When ZnCr2TiO6 (R3) is calculated with r2SCAN+U shifted to the HSE06 gap, the refractive index at long wavelengths is 2.22, the electronic permittivity is 4.91, the refractive index at 589 nm is 2.29, the birefringence at long wavelengths is 0.057, the birefringence at 589 nm is 0.061 and the Abbe number is 24.
We ran r2SCAN+rVV10 on CsLuMnSe₃ (Cmcm, orthorhombic) and found that its mean Bader charge (Cs) is 0.81 e, its mean Bader charge (Lu) is 1.91 e, its mean Bader charge (Mn) is 1.03 e and its mean Bader charge (Se) is -1.25 e.
We ran r²SCAN on F₃LiSn (R3m, rhombohedral) and found that its field gradient Vzz (F) is 5.70 ×10²¹ V/m² and its field gradient's asymmetry (F) is 0.13.
When H₁₄NaO₂₄P₈Sc₃ (P1̄, triclinic) is calculated with r²SCAN, the mean Bader charge (Na) is 0.91 e, the mean Bader charge (Sc) is 2.24 e, the mean Bader charge (H) is -0.05 e, the mean Bader charge (P) is 3.68 e and the mean Bader charge (O) is -1.52 e.
When SrAuAl2 (Cmcm) is calculated with r²SCAN, the permittivity at 633 nm (ε1) is -0.65 and the permittivity at 633 nm (ε2) is 13.
When Au₂Ca₃P₄Zn₂ (P3̄m1, trigonal) is calculated with r²SCAN, the volume is 20.2 Å³/atom.
When BaMg2F8 (C2/m) is calculated with r2SCAN shifted to the HSE06 gap, the onset of direct absorption at 1 per μm is 4.11 eV, the calculated onset above band gap is 0.16 eV, the onset of direct absorption at 10 per μm is 4.72 eV, the direct absorption at 589 nm is 0.00 per μm and the efficiency of an ideal solar cell 0.5 μm thick by direct absorption is 0.0 %.
We ran r²SCAN on InS₆Zr₃ (P2₁/m, monoclinic) and found that its states at the Fermi level is 0.40 per eV per atom.
We ran r²SCAN on In₅RuSc (P4/mmm, tetragonal) and found that its shear modulus is 37.5 GPa, its Young's modulus is 97.7 GPa, its Poisson ratio is 0.30, its density is 7.82 g/cm³, its hydrostatic bulk modulus is 82.8 GPa and its universal anisotropy index is 0.27.
When AlBa₂O₆Pa (Fm3̄m, cubic) is calculated with r²SCAN, the highest NQR line (O) is 0.209 MHz.
We ran r2SCAN+rVV10 on Bi₃La₄N₂ (C2/m, monoclinic) and found that its absorption of a small sphere in water (400 to 700 nm) is 11 μm²/μm³ and its absorption of a small sphere in water (700 to 1350 nm) is 8.0 μm²/μm³.
We ran r2SCAN+rVV10 on Au₂Cl₆Ru (C2/c, monoclinic) and found that its plasma frequency is 0.99 eV, its rms Fermi velocity is 1.73 ×10⁵ m/s, its resistivity times mean free path is 94.4 ×10⁻¹⁶ Ω m², its lowest plasma frequency is 0.10 eV, its highest plasma frequency is 1.67 eV and its resistivity times mean free path along best axis is 34.7 ×10⁻¹⁶ Ω m².